First-principles data

Task: estimate the r²SCAN result for Mg2CdZn3O6 (space group P3m1) (-0.8% biaxial strain in the (10-10) plane).
Answer: static dielectric constant 17.4

Task: estimate the GGA-PBEsol result for KGaSnSeS3 (space group P1).
Answer: static dielectric constant 8.4

Q: What does GGA-PBEsol give for RbCdYCl₆ (space group No. 149)?
A: The static dielectric constant is 6.8.

Task: estimate the GGA-PBEsol result for ScAgSSe (space group No. 8) (remark: doubtful).
Answer: static dielectric constant 23.6

Task: estimate the GGA-PBEsol result for LiTl₂AlF₆ (space group No. 225) (remark: doubtful: two programs disagree under PBEsol).
Answer: static dielectric constant 25.0

Task: estimate the r²SCAN result for Mg₂BeS₃ (space group No. 9) (shear strain of +1.5% between the [010] and [001] directions).
Answer: static dielectric constant 6.9

Task: estimate the GGA-PBEsol result for BeCuAgSiS₄ (space group No. 82).
Answer: static dielectric constant 9.3

Q: What does GGA-PBEsol give for SrGeN2 (space group I-42d)?
A: The static dielectric constant is 15.3.

Task: estimate the r²SCAN result for PbN₃Cl (space group No. 11) (uniaxial [001] strain of +1.6%).
Answer: static dielectric constant 43.6

Q: What does r2SCAN+D3(BJ)-ATM give for K₂PtS₂ (space group No. 36)?
A: The static dielectric constant is 7.9.

Task: estimate the GGA-PBEsol result for SrH2PbO2BrCl (space group Cm) (+3% uniaxial strain along [100], other dimensions held).
Answer: static dielectric constant 14.8

Task: estimate the r2SCAN+D3(BJ) result for Cs2SrOsO6 (space group Fm-3m) (on the lattice of Rb2SrOsO6).
Answer: static dielectric constant 12.0

Q: What does r²SCAN give for GaAlS3 (space group Cc)?
A: The static dielectric constant is 8.6.

Q: What does GGA-PBEsol give for ordered GaP₀.₇₅As₀.₂₅ (space group No. 156) (-1% equibiaxial strain in (112̄0)) (remark: doubtful)?
A: The static dielectric constant is 12.7.

Task: estimate the r²SCAN result for K2PdO3 (space group C2/m) (remark: doubtful).
Answer: static dielectric constant 17.0

Task: estimate the GGA-PBEsol result for NiAs-type BaO (space group No. 194).
Answer: static dielectric constant 26.3
In experiments on BaO (cubic), the static permittivity is 34 (at 1 MHz).

Task: estimate the GGA-PBEsol result for thortveitite (Sc₂Si₂O₇) (+3% equibiaxial strain in (100)).
Answer: static dielectric constant 11.3

Q: What does GGA-PBEsol give for Sr₅AsP₇ (space group No. 8) (remark: doubtful)?
A: The static dielectric constant is 18.8.

Q: What does GGA-PBEsol give for Rb₂AuF (space group No. 166)?
A: The static dielectric constant is 7.7.

Q: What does r²SCAN give for titanite-type CaAlSiO₄F?
A: The static dielectric constant is 9.0.

Q: What does GGA-PBEsol give for Lu₂Sc₂InN₅ (space group No. 160) (remark: doubtful)?
A: The static dielectric constant is 55.5.

Task: estimate the GGA-PBEsol result for ZnHgWO₄ (space group No. 9).
Answer: static dielectric constant 16.9

Task: estimate the r²SCAN result for Sc₃In₃Al₂N₈ (space group No. 10).
Answer: static dielectric constant 49.6

Q: What does PBEsol+U give for ZnAl2Se4 (space group P-42m) (+0.75% uniaxial strain along [110])?
A: The static dielectric constant is 9.4.

Task: estimate the GGA-PBEsol result for BeLi₂Cl₄ (space group No. 121) (in the unit cell of BeLi₂Br₄).
Answer: static dielectric constant 5.6

Task: estimate the r2SCAN+D3(BJ)-ATM result for cubic BaZrO3 (space group Pm-3m) (+1.5% shear strain between [110] and [001]).
Answer: static dielectric constant 51.9
Measurements on unstrained BaZrO3 (Pm-3m) find a static permittivity of 43 (ceramic, at 1 MHz).

Task: estimate the r²SCAN result for Sc₃In₃GaN₇ (space group No. 160) (+1% equibiaxial strain in (0001)).
Answer: static dielectric constant 64.0

Task: estimate the r²SCAN result for RaSnF₆ (space group No. 148) (pressure: 3 GPa).
Answer: static dielectric constant 7.3

Q: What does r2SCAN+D3(BJ)-ATM give for MgY₂F₈ (space group No. 12) (uniaxial [010] strain of +1.5%)?
A: The static dielectric constant is 8.3.

Task: estimate the r²SCAN result for LiNbO2 (space group P63/mmc) (+1% biaxial strain in the (10-10) plane).
Answer: static dielectric constant 15.5

Q: What does GGA-PBEsol give for GaAl₂N₃ (space group No. 119)?
A: The static dielectric constant is 9.0.

Q: What does GGA-PBEsol give for OsSi4P4 (space group P1) (+3% uniaxial strain along [010], other dimensions held)?
A: The static dielectric constant is 18.8.